Calculated properties

Sc5ZrP6 (space group C2/m) | DFT-HSE06 | calculated band gap 0.00 eV
BaCuPS4 (space group I-4) | HISS | calculated band gap 3.88 eV
tetragonal K$_2$NaScF$_6$ (space group I4/m, No. 87) | r2SCAN+D3(BJ) | calculated band gap 7.95 eV
orthorhombic SrSO$_2$ (space group Aea2, No. 41) | DFT-HSE06 | calculated band gap 3.56 eV